First-principles data

Calculations on rhombohedral aluminum carbide (R-3m) (biaxially strained by +1.6% in the (0001) plane) with GLLB-SC (remark: doubtful) yield an electron effective mass of 0.38 m_e.

Calculations on Ga2PSb (P3m1) with WC yield a volume of 24.7 Å³/atom.

With PBE+D3(BJ), we obtain for HfPtS4 (P2/m) (under uniaxial strain of +1.5% in the [100] direction) a hole mass (harmonic mean over directions) of 0.601 m_e, an energy relative to the unstrained cell of 0.395 meV/atom and a uniaxial stress, positive in tension of 0.521 GPa.

Calculations on SSeSn2 (P4/nmm) with LDA yield a volume of 24.3 Å³/atom.

With LDA, we obtain for Ge3N8Si3 (C2) (biaxially strained by +1% in the (010) plane) an electron effective mass of 0.37 m_e.

Calculations on hafnium carbide (R3m) (biaxially strained by -2.4% in the (11-20) plane) with GGA-PBEsol yield an energy relative to the unstrained cell of 4.705 meV/atom and a mean in-plane stress, positive in tension of -1.250 GPa.

Calculations on Co4HfSi4Zr (C2/m) (biaxially strained by -1.6% in the (001) plane) with GGA-PBE yield a volume of 13.3 Å³/atom.

Calculations on ilmenite sodium antimonate with SevenNet-0+D3(BJ) (machine-learned potential) yield a formation energy of -1.77 eV/atom.